Calculations on a Zn atom (bonded to 4 O at 1.92 to 2.13 Å) in amorphous InGaZnO4 (quenched, defect-free, sample ID 8) with LAK on r²SCAN geometries (remark: such values missed their lab check; a learned potential made the glass) yield a quadrupole coupling C_Q of ⁶⁷Zn of 30.9 MHz.

With LAK on r²SCAN geometries, we obtain for a Zn atom (bonded to 3 O; to 4 O without the defect; 1.71 Å from the defect) at an O vacancy (charge 0; the missing O was bonded to 1 Ga and 2 Zn; nearest metals Ga at 1.6 Å, Zn at 1.6 Å, Zn at 1.7 Å, Zn at 3.2 Å and Ga at 3.3 Å) in amorphous Ga-Zn oxide (Ga:Zn = 1:5) (remark: such values missed their lab check; a learned potential made the glass) a quadrupole coupling C_Q of ⁶⁷Zn of 16.6 MHz.

With LAK on r²SCAN geometries, we obtain for a Zn atom (bonded to 4 O at 1.93 to 2.04 Å) in amorphous In-Zn-O with In:Zn = 1:5 (quenched, defect-free, sample ID 2) (remark: such values missed their lab check; a learned potential made the glass) a quadrupole coupling C_Q of ⁶⁷Zn of -15.9 MHz.

Calculations on a Zn atom (bonded to 4 O at 1.91 to 2.05 Å) in amorphous In-Zn oxide (In:Zn = 1:3) (defect-free, quenched sample 2) with r²SCAN with semicore states (remark: such values missed their lab check; a learned potential made the glass) yield a quadrupole coupling C_Q of ⁶⁷Zn of -20.2 MHz.

With r²SCAN, we obtain for a Zn atom (bonded to 4 O at 1.91 to 2.00 Å) in amorphous In-Ga-Zn-O (In:Ga:Zn = 4:2:3) (quenched, defect-free, sample ID 4) (remark: such values missed their lab check; a learned potential made the glass) a quadrupole coupling C_Q of ⁶⁷Zn of -17.7 MHz and a field-gradient asymmetry η of 0.83.

With LAK on r²SCAN geometries, we obtain for a Zn atom (bonded to 4 O; 2.88 Å from the defect) at an O vacancy holding two H (charge +2; as one H on metal and a hydroxyl; the missing O was bonded to 4 In; nearest metals In at 2.0 Å, In at 2.2 Å, In at 2.3 Å, In at 2.5 Å and Ga at 3.5 Å) in amorphous In-Ga-Zn-O (In:Ga:Zn = 3:1:2) (remark: such values missed their lab check; a learned potential made the glass; includes a lasting rearrangement of the glass) a quadrupole coupling C_Q of ⁶⁷Zn of 36.7 MHz.

Calculations on a Zn atom (bonded to 4 O; 2.62 Å from the defect) at an O vacancy (charge +2; the missing O was bonded to 1 In, 1 Ga and 2 Zn; nearest metals Zn at 2.4 Å, In at 2.4 Å, Zn at 2.6 Å, Ga at 2.8 Å and Ga at 3.6 Å) in amorphous In-Ga-Zn-O (In:Ga:Zn = 1:1:2) with HSE06 on r²SCAN geometries (remark: such values missed their lab check; a learned potential made the glass; includes a lasting rearrangement of the glass) yield a quadrupole coupling C_Q of ⁶⁷Zn of -30.4 MHz.

Calculations on a Zn atom (bonded to 4 O; to 5 O without the defect; 2.61 Å from the defect) at an O vacancy (charge 0; the missing O was bonded to 2 In and 2 Zn; nearest metals In at 1.7 Å, Zn at 2.1 Å, In at 2.2 Å, Zn at 2.6 Å and Ga at 3.2 Å) in amorphous In-Ga-Zn-O (In:Ga:Zn = 3:1:1) with LAK on r²SCAN geometries (remark: such values missed their lab check; a learned potential made the glass) yield a quadrupole coupling C_Q of ⁶⁷Zn of 14.9 MHz.